DFT results

## GaAs (110) surface, bare before adsorption, with 5.9 × 10¹⁴ H atoms/cm² adsorbed, 1.35 nm² cell
HSE06//r2SCAN+rVV10 results
remark: r2SCAN+rVV10 missed its lab check on level shifts
ΔE_vac vs. the unmodified surface (referenced to the potential deep in the slab): -0.13 eV

## silicon-I, interstitial Co atom next to a substitutional In impurity (Co_i–In_Si), charge 0, spin 1, about C3v symmetry, nucleus: Si with 4 Si at 2.35 to 2.36 Å, 4.51 Å from the atom with the most spin, mean of 3 alike
PBEsol on HSE06 geometries results
remark: the isotropic part lacks core polarization
isotropic hyperfine constant a(²⁹Si): -1.46 MHz
axial spin-dipolar term b of the ²⁹Si A-tensor (A∥ = a_iso + 2b): -0.53 MHz

## HfSiO4 on Si(001), Si dangling bond (backed by two Si and one O) (charge 0; spin moment 1 μB; 0.7 Å into the Si from the interface; nearest its centre are Si at 0.0 Å, O at 1.7 Å and Si at 2.3 Å) in a stack
PBEsol on HSE06 geometries results
remark: atoms' shifts narrowly missed their lab check; one small model of the interface
defect-induced initial-state Si 2p CLS of a single atom at 4.0 Å from the centre of the defect: -0.02 eV
defect-induced initial-state O 1s binding-energy shift averaged over 2 atoms 4.1 Å from the defect center: -0.01 eV

## reduced-density amorphous InGaZnO4 (ρ = 4.75 g cm⁻³), O vacancy holding one H (charge 0; as H on metal; the missing O was bonded to 2 In and 1 Zn; nearest metals In at 1.6 Å, Zn at 2.4 Å, In at 2.4 Å, Ga at 3.0 Å and In at 3.7 Å)
HSE06 results
remark: not checked against measurements; a learned potential made the glass; it may ionize in a larger cell
energy measured from the midpoint of the two neighbouring charge states' energies (never thermodynamically stable if positive): 0.68 eV

## reaction NiCl2* + Si* → NiCl* + SiCl* on Ni/Si-terminated NiSi(111) precovered with 2.6 Si per nm², 1.16 nm² cell
harmonic transition-state theory on optB88-vdW//rev-vdW-DF2 results
remark: the same calculation in rev-vdW-DF2 missed its lab check on clean surfaces' barriers; it may split as it lands; may be too fast, as any rise to the separated fragments isn't counted
base-10 logarithm of the per-site forward rate constant in s⁻¹ at 200 °C and unit coverages: 8.2
base-10 logarithm of the per-site forward rate constant in s⁻¹ at 300 °C and unit coverages: 8.9
base-10 logarithm of the per-site forward rate constant in s⁻¹ at 400 °C and unit coverages: 9.5

## tantalum nitride (TaN) [P-6m2], (10-10) cleavage through a layer of substitutional P on N sites, WC-type structure, 2.95 P per nm² or 1 per 4 primitive cells of the plane, neutral cell, cut between atomic planes 1.70 Å apart, with N outermost on one side and Ta on the other
r2SCAN+rVV10 on r2SCAN geometries results
remark: not checked against measurements; r2SCAN probably overstates the clean faces' magnetism; the guest affects this cut only indirectly
change in work of separation per P solute atom vs. the undoped crystal, without surface relaxation: -1.00 eV
σ_max of the rigid traction–separation curve (estimated at the r²SCAN peak position): 61.7 GPa
relative change in peak traction compared with the pure crystal, estimated at the r2SCAN peak opening: -5.1 %

## SiH3Cl* → SiH3* + Cl* on NiSi2(111), Si-terminated, 5.2 CH2CHCH2 nm⁻² precoverage, 1.15 nm² cell
optB88-vdW//rev-vdW-DF2 results
remark: the same calculation in rev-vdW-DF2 missed its lab check on clean surfaces' barriers; the surface itself rearranges; the layer has a lower arrangement that the search missed; the layer rearranges into a higher form than its reference, and a lower one may exist; the search may have missed a lower arrangement of the layer; only an estimate, as no saddle converged
intrinsic activation energy of the surface step, from the adsorbed reactant: 2.31 eV
activation energy of the reverse reaction from the separately adsorbed products: 2.61 eV

## Na/Sc co-substituted wurtzite ZnO with cation-site fractions of 8.33% Na and 8.33% Sc, stress-free, one quasi-random Zn40Na4Sc4O48 cell
HSE06 results
remark: not checked against measurements
clamped static relative permittivity perpendicular to the c axis: 8.21
static dielectric constant along c at fixed strain: 9.93

## titanium disilicide (TiSi2) [Cmcm], Ar interstitial migration, on the way Ar takes a site of Si and pushes that atom out, in the fastest direction, along [001]
RPBE + harmonic transition-state theory on rescaled r2SCAN geometries and vibrations results
remark: not checked against measurements; the lowest interstitial has a host atom off its site, which may take a high barrier to reach; the small cell strains the interstitial, raising its energy; the small cell strains the saddle, raising its energy; the barrier within one plane is at rougher settings; one saddle of the network is mostly a move of host atoms, with an assumed prefactor; one hop wasn't confirmed by a DFT saddle, so a barrier may be higher; a lower path may have been missed; most of the impurity would be trapped at vacancies, so a measured diffusivity would be lower; reaching this path from the most stable site may cost more
log10 of the diffusion coefficient in m²/s at 100 °C: -17.9
log10 of the diffusion coefficient in m²/s at 400 °C: -13.1
log10 of the diffusion coefficient in m²/s at 800 °C: -10.9
diffusion activation energy Q (from the slope of the Arrhenius plot at 400 °C): 0.80 eV
log₁₀[D₀/(m² s⁻¹)] at 400 °C: -7.1

## the gas-phase oxidative addition Mo(C6H6)(CO)2 + SiH2Cl2 → MoH(SiHCl2)(C6H6)(CO)2
ωB97X-D3(BJ) results
remark: the bond is only partly broken in the product
Hirshfeld charge on Mo in the product: 0.21 e

## NF3 on hydroxylated β-Ga2O3(010) carrying 5.8 on-top and 5.8 bridging OH groups per square nanometre, coverage 0.73 per nm², reacted: split into NOF (with O from the surface, unbound) and 2 × F (on Ga), 2 F-N bonds opened
ωB97M-V//r2SCAN+rVV10 results
remark: not checked against measurements; other products may be lower
reactive chemisorption energy, gas-phase reference (negative = exothermic): -4.37 eV

## amorphous In-Ga-O with In:Ga = 2:1, H atom (neighbours Ga at 1.75 Å (which has 4 O), In at 2.02 Å (5 O), In at 2.17 Å (5 O); nearest O at 2.45 and 2.57 Å) at an O vacancy holding one H (charge +1; as H on metal; the missing O was bonded to 2 In and 2 Ga; nearest metals Ga at 2.0 Å, In at 2.0 Å, In at 2.2 Å, Ga at 2.5 Å and Ga at 3.7 Å)
r2SCAN results
remark: such values missed their lab check, which had only other elements; a learned potential made the glass
²H QCC (C_Q): -0.040 MHz
EFG asymmetry parameter η: 0.22